Computed values

r2SCAN predicts that K₁₆B₈O₂₁(001) (space group P1) (remark: may be polar) has a surface energy of 0.53 J/m².

r2SCAN+rVV10 gives NaSi₂N₃(110) (space group Imm2) (remark: perhaps lowered by a distortion) a surface energy of 1.89 J/m².

r2SCAN+rVV10 gives Cs₂SrF₄(101) (space group Cmce) a surface energy of 0.35 J/m².

r2SCAN predicts that La₆Cu₅Sb₈(201) (space group P222₁) has a surface energy of 0.91 J/m².

r2SCAN predicts that the (101) surface of TiFeNi4Al2 (space group P4/mmm) has a surface energy of 2.25 J/m².

r2SCAN gives ordered Sn₀.₁₂₅Ge₀.₈₇₅(111) (space group P-43m) a surface energy of 1.12 J/m².

r2SCAN gives Ga(OH)₂F(11-1) (space group P2₁/c) a surface energy of 0.71 J/m².

r2SCAN+rVV10 gives the (0001) surface of NaLi11CuAu5Sn6 (space group P3m1) a surface energy of 0.45 J/m².

r2SCAN+rVV10 gives K₂BaSiTe₄(321) (space group I-42m) a surface energy of 0.41 J/m².

r2SCAN+rVV10 gives Ni₃P(101) (space group Pnma) (non-spin-polarized) a surface energy of 2.20 J/m².

r2SCAN predicts that Sr₉Sn₃O₂(01-11) (space group P-3m1) (remark: perhaps lowered by a distortion) has a surface energy of 0.65 J/m².

r2SCAN gives TbIrP(101) (space group I4₁md) a surface energy of 1.51 J/m².

r2SCAN predicts that PtCu(100) (space group Fd-3m) has a surface energy of 1.91 J/m².

r2SCAN+rVV10 gives RbGaC₉Te₂(010) (space group Pmna) a surface energy of 0.11 J/m².

r2SCAN gives Ac₃GeSe₂(105) (space group Immm) a surface energy of 0.64 J/m².

r2SCAN gives the (011) surface of Ti3Sb (space group Cmme) a surface energy of 1.39 J/m².